DFT results

## amorphous aluminum silicon lithium oxide (Al<sub>0.59</sub>Si<sub>0.24</sub>Li<sub>0.17</sub>O<sub>1.45</sub>)
r2SCAN+rVV10 results
remark: a learned potential made the glass
harmonic phonon specific heat at 100 K: 0.263 J/(g K)
harmonic phonon specific heat at 150 K: 0.444 J/(g K)
harmonic phonon specific heat at 200 K: 0.599 J/(g K)
harmonic phonon specific heat at 250 K: 0.726 J/(g K)
harmonic phonon specific heat at room temperature: 0.829 J/(g K)
harmonic phonon specific heat at 400 K: 0.975 J/(g K)

## amorphous Ge14Se50Te36
r2SCAN+rVV10 results
remark: a learned potential made the glass
harmonic phonon specific heat at 100 K: 0.195 J/(g K)
harmonic phonon specific heat at 150 K: 0.225 J/(g K)
harmonic phonon specific heat at 200 K: 0.239 J/(g K)
harmonic phonon specific heat at 250 K: 0.246 J/(g K)
harmonic phonon specific heat at room temperature: 0.250 J/(g K)
harmonic phonon specific heat at 400 K: 0.255 J/(g K)

## a-ZTO (Sn:Zn = 77:23)
r2SCAN+rVV10 results
remark: a learned potential made the glass
harmonic phonon specific heat at 100 K: 0.167 J/(g K)
harmonic phonon specific heat at 150 K: 0.247 J/(g K)
harmonic phonon specific heat at 200 K: 0.310 J/(g K)
harmonic phonon specific heat at 250 K: 0.356 J/(g K)
harmonic phonon specific heat at room temperature: 0.391 J/(g K)
harmonic phonon specific heat at 400 K: 0.434 J/(g K)

## a-Sb<sub>2</sub>TeSe
r2SCAN+rVV10 results
remark: a learned potential made the glass
harmonic phonon specific heat at 500 K: 0.220 J/(g K)
harmonic phonon specific heat at 600 K: 0.220 J/(g K)

## a-Zr-B-Si-P (20 at.% B, 15 at.% Si and 14 at.% P, balance Zr)
r2SCAN results
remark: a learned potential made the glass
harmonic phonon specific heat at 500 K: 0.409 J/(g K)
harmonic phonon specific heat at 600 K: 0.416 J/(g K)

## a-Si<sub>20.7</sub>Sr<sub>12.2</sub>Al<sub>7.7</sub>O<sub>48.2</sub>N<sub>11.3</sub>
r2SCAN+rVV10 results
remark: a learned potential made the glass
harmonic phonon specific heat at 100 K: 0.236 J/(g K)
harmonic phonon specific heat at 150 K: 0.351 J/(g K)
harmonic phonon specific heat at 200 K: 0.446 J/(g K)
harmonic phonon specific heat at 250 K: 0.524 J/(g K)
harmonic phonon specific heat at room temperature: 0.587 J/(g K)
harmonic phonon specific heat at 400 K: 0.679 J/(g K)

## amorphous titanium zinc niobium oxide (Ti<sub>0.47</sub>Zn<sub>0.34</sub>Nb<sub>0.19</sub>O<sub>1.755</sub>)
r2SCAN+rVV10 results
remark: a learned potential made the glass
harmonic phonon specific heat at 100 K: 0.231 J/(g K)
harmonic phonon specific heat at 150 K: 0.352 J/(g K)
harmonic phonon specific heat at 200 K: 0.447 J/(g K)
harmonic phonon specific heat at 250 K: 0.518 J/(g K)
harmonic phonon specific heat at room temperature: 0.570 J/(g K)
harmonic phonon specific heat at 400 K: 0.636 J/(g K)

## Ni-Ir-Al-P metallic glass (28 at.% Ir, 20 at.% Al and 16 at.% P, balance Ni)
r2SCAN results
remark: a learned potential made the glass
harmonic phonon specific heat at 100 K: 0.156 J/(g K)
harmonic phonon specific heat at 150 K: 0.207 J/(g K)
harmonic phonon specific heat at 200 K: 0.236 J/(g K)
harmonic phonon specific heat at 250 K: 0.253 J/(g K)
harmonic phonon specific heat at room temperature: 0.264 J/(g K)
harmonic phonon specific heat at 400 K: 0.275 J/(g K)

## amorphous Si56Zr24Al20 oxynitride with 10% N
r2SCAN+rVV10 results
remark: a learned potential made the glass
harmonic phonon specific heat at 500 K: 0.798 J/(g K)
harmonic phonon specific heat at 600 K: 0.843 J/(g K)

## amorphous Hf62Si38 oxynitride with 27% N
r2SCAN+rVV10 results
remark: a learned potential made the glass
harmonic phonon specific heat at 500 K: 0.393 J/(g K)
harmonic phonon specific heat at 600 K: 0.411 J/(g K)

## amorphous bismuth lead barium oxide (Bi<sub>0.43</sub>Pb<sub>0.37</sub>Ba<sub>0.2</sub>O<sub>1.215</sub>)
r2SCAN+rVV10 results
remark: a learned potential made the glass
harmonic phonon specific heat at 100 K: 0.137 J/(g K)
harmonic phonon specific heat at 150 K: 0.173 J/(g K)
harmonic phonon specific heat at 200 K: 0.197 J/(g K)
harmonic phonon specific heat at 250 K: 0.214 J/(g K)
harmonic phonon specific heat at room temperature: 0.225 J/(g K)
harmonic phonon specific heat at 400 K: 0.238 J/(g K)

## Fe-Co-B metallic glass (34 at.% Co and 11 at.% B, balance Fe)
r2SCAN results
remark: a learned potential made the glass
harmonic phonon specific heat at 500 K: 0.460 J/(g K)
harmonic phonon specific heat at 600 K: 0.466 J/(g K)

## amorphous indium magnesium germanium oxide (In<sub>0.66</sub>Mg<sub>0.29</sub>Ge<sub>0.05</sub>O<sub>1.38</sub>)
r2SCAN+rVV10 results
remark: a learned potential made the glass
harmonic phonon specific heat at 100 K: 0.179 J/(g K)
harmonic phonon specific heat at 150 K: 0.270 J/(g K)
harmonic phonon specific heat at 200 K: 0.340 J/(g K)
harmonic phonon specific heat at 250 K: 0.390 J/(g K)
harmonic phonon specific heat at room temperature: 0.426 J/(g K)
harmonic phonon specific heat at 400 K: 0.471 J/(g K)

## amorphous aluminum germanium tellurium oxide (Al<sub>0.32</sub>Ge<sub>0.07</sub>Te<sub>0.61</sub>O<sub>1.84</sub>)
r2SCAN+rVV10 results
remark: a learned potential made the glass
harmonic phonon specific heat at 100 K: 0.195 J/(g K)
harmonic phonon specific heat at 150 K: 0.277 J/(g K)
harmonic phonon specific heat at 200 K: 0.342 J/(g K)
harmonic phonon specific heat at 250 K: 0.393 J/(g K)
harmonic phonon specific heat at room temperature: 0.431 J/(g K)
harmonic phonon specific heat at 400 K: 0.483 J/(g K)

## a-Te-Sb-Si (32 at.% Sb and 13 at.% Si, balance Te)
r2SCAN+rVV10 results
remark: a learned potential made the glass
harmonic phonon specific heat at 100 K: 0.170 J/(g K)
harmonic phonon specific heat at 150 K: 0.192 J/(g K)
harmonic phonon specific heat at 200 K: 0.202 J/(g K)
harmonic phonon specific heat at 250 K: 0.208 J/(g K)
harmonic phonon specific heat at room temperature: 0.212 J/(g K)
harmonic phonon specific heat at 400 K: 0.216 J/(g K)

## a-Ti-Nb-O (cation ratio Ti:Nb = 89:11)
r2SCAN+rVV10 results
remark: a learned potential made the glass
harmonic phonon specific heat at 100 K: 0.237 J/(g K)
harmonic phonon specific heat at 150 K: 0.381 J/(g K)
harmonic phonon specific heat at 200 K: 0.496 J/(g K)
harmonic phonon specific heat at 250 K: 0.583 J/(g K)
harmonic phonon specific heat at room temperature: 0.648 J/(g K)
harmonic phonon specific heat at 400 K: 0.731 J/(g K)

## amorphous hafnium lanthanum aluminum oxide (Hf<sub>0.48</sub>La<sub>0.29</sub>Al<sub>0.23</sub>O<sub>1.74</sub>)
r2SCAN+rVV10 results
remark: a learned potential made the glass
harmonic phonon specific heat at 100 K: 0.140 J/(g K)
harmonic phonon specific heat at 150 K: 0.206 J/(g K)
harmonic phonon specific heat at 200 K: 0.257 J/(g K)
harmonic phonon specific heat at 250 K: 0.296 J/(g K)
harmonic phonon specific heat at room temperature: 0.324 J/(g K)
harmonic phonon specific heat at 400 K: 0.360 J/(g K)

## a-(SiO2)0.75(Al2O3)0.087(TiO2)0.163
r2SCAN+rVV10 results
remark: a learned potential made the glass
harmonic phonon specific heat at 100 K: 0.262 J/(g K)
harmonic phonon specific heat at 150 K: 0.411 J/(g K)
harmonic phonon specific heat at 200 K: 0.537 J/(g K)
harmonic phonon specific heat at 250 K: 0.641 J/(g K)
harmonic phonon specific heat at room temperature: 0.728 J/(g K)
harmonic phonon specific heat at 400 K: 0.858 J/(g K)

## a-SiB<sub>2.722</sub>C<sub>0.333</sub>N<sub>1.5</sub> (density 2.467 g/cm³)
r2SCAN+rVV10 results
remark: a learned potential made the glass
harmonic phonon specific heat at 500 K: 1.25 J/(g K)
harmonic phonon specific heat at 600 K: 1.35 J/(g K)

## amorphous Zn78W15In7 oxide
r2SCAN+rVV10 results
remark: a learned potential made the glass
harmonic phonon specific heat at 500 K: 0.488 J/(g K)
harmonic phonon specific heat at 600 K: 0.502 J/(g K)

## Zr-Ca metallic glass (46 at.% Ca, balance Zr)
r2SCAN results
remark: a learned potential made the glass; the alloy has partly unmixed
harmonic phonon specific heat at 500 K: 0.364 J/(g K)
harmonic phonon specific heat at 600 K: 0.365 J/(g K)

## a-Se-Te-Ge (39 at.% Te and 14 at.% Ge, balance Se)
r2SCAN+rVV10 results
remark: a learned potential made the glass
harmonic phonon specific heat at 100 K: 0.194 J/(g K)
harmonic phonon specific heat at 150 K: 0.222 J/(g K)
harmonic phonon specific heat at 200 K: 0.236 J/(g K)
harmonic phonon specific heat at 250 K: 0.243 J/(g K)
harmonic phonon specific heat at room temperature: 0.247 J/(g K)
harmonic phonon specific heat at 400 K: 0.251 J/(g K)

## a-(Zr<sub>0.95</sub>Ti<sub>0.05</sub>)O<sub>2</sub>
r2SCAN+rVV10 results
remark: a learned potential made the glass
harmonic phonon specific heat at 500 K: 0.553 J/(g K)
harmonic phonon specific heat at 600 K: 0.571 J/(g K)

## a-Sb-Se-Ge (30 at.% Se and 13 at.% Ge, balance Sb)
r2SCAN+rVV10 results
remark: a learned potential made the glass
harmonic phonon specific heat at 100 K: 0.188 J/(g K)
harmonic phonon specific heat at 150 K: 0.215 J/(g K)
harmonic phonon specific heat at 200 K: 0.226 J/(g K)
harmonic phonon specific heat at 250 K: 0.232 J/(g K)
harmonic phonon specific heat at room temperature: 0.235 J/(g K)
harmonic phonon specific heat at 400 K: 0.239 J/(g K)